DFT results

1. bare germanium (001) surface with a 2×1 reconstruction, band of the scissor of AsH2 bonded to Ge (one mode per cell) at the reacting site after the step AsH3(g) → AsH2* + H* (at the two atoms of one dimer (bare Ge and bare Ge)), 2.6 nm² cell: PBEsol (remark: not checked against measurements; the product may have lower forms) per-cell infrared absorption intensity for light polarized normal to the surface 0.2 km/mol
2. β-Si3N4(0001) with 6.0 NH2/nm² and 6.0 NH/nm², band of the rock of NH2 bonded to Si (mixed with the bend of NH bonded to two Si; the lower in wavenumber of 2 such; one mode per cell) at the reacting site before the step N-MoF5* + NH3 → N-MoF4(NH2)* + HF (earlier: MoF6 binds at N-H and loses F as HF; one surface proton had also moved), 1.5 nm² cell: r2SCAN+rVV10 (remark: such values missed their lab check in r2SCAN+rVV10) ω_harm 811 cm^-1
3. amorphous In-Ga-Zn oxide (In:Ga:Zn = 1:1:4), Zn atom (with a share of the trapped electrons; neighbours O at 1.95, 2.00 and 2.09 Å; nearest metal Zn at 2.59 Å; 4.69 Å from the defect) at interstitial H (charge -1; as a hydroxyl; nearest metals Zn at 2.3 Å, Zn at 2.5 Å, Zn at 2.5 Å, Zn at 2.6 Å and Ga at 2.9 Å): HSE06 on r2SCAN geometries (remark: such values missed their lab check; a learned potential made the glass; it may ionize in a larger cell; metals trap two of the electrons, and in HSE06 such forms are almost never as stable as charge +1; includes a lasting rearrangement of the glass) nuclear quadrupole coupling constant C_Q of ⁶⁷Zn 21.0 MHz, quadrupole asymmetry parameter η 0.73
4. AlEt3 adsorbed on fluorinated rutile TiO2(110), with 5.2 terminal F and 5.2 bridging F per nm², coverage 0.87 per nm², intact: r2SCAN+rVV10 (remark: not checked against measurements; the gap nearly closes, so it's sensitive to the cell and method; depends on the slab's thickness; counts from the monomer, though the vapour can be largely dimers; the surface is metastable, as it has a lower form; at best metastable, as a reacted form is lower in r2SCAN+rVV10) electronic adsorption energy ΔE_ads, exothermic negative -0.76 eV
5. a-InGaZnO (In:Ga:Zn = 1:2:1), O atom (bonded to 1 In, 1 Ga and 2 Zn; 2.63 Å from the defect) at an O vacancy (charge 0; the missing O was bonded to 2 In and 1 Ga; nearest metals Zn at 1.5 Å, Ga at 1.8 Å, In at 2.2 Å, In at 2.4 Å and In at 3.7 Å): LAK on r2SCAN geometries (remark: such values missed their lab check; a learned potential made the glass) nuclear quadrupole coupling constant C_Q of ¹⁷O -4.68 MHz
6. wurtzite AlN in P63mc, Zn on Al's site next to a vacancy of N, charge +1, spin 1/2, about Cs symmetry, nucleus: Al with 3 N at 1.82 to 1.83 Å, 3.53 Å from the atom with the most spin: r2SCAN on HSE06 geometries (remark: the isotropic part lacks core polarization) isotropic hyperfine parameter a for ²⁷Al 2.37 MHz, axial part b of the aluminum-27 hyperfine interaction (A∥ = A_iso + 2b) 5.19 MHz
7. Y- and W-codoped o-HfO2 (Pca2₁), Y at 6.25% and W at 3.12% of the cation sublattice, stress-free, one quasi-random Hf29Y2WO64 cell, uniform polarization reversal through the tetragonal structure: HSE06 on r2SCAN+rVV10 geometries theoretical electronic band gap (at the transition state) 4.18 eV
8. amorphous In-Zn oxide (In:Zn = 1:2), O atom (bonded to 1 In and 4 Zn; 1.98 Å from the defect) at interstitial H (charge +1; as a hydroxyl; nearest metals Zn at 2.4 Å, Zn at 2.5 Å, Zn at 2.5 Å, In at 2.6 Å and Zn at 2.6 Å): LAK on r2SCAN geometries (remark: such values missed their lab check; a learned potential made the glass; the sign means little, as η is near 1) nuclear quadrupole coupling constant C_Q of ¹⁷O -1.25 MHz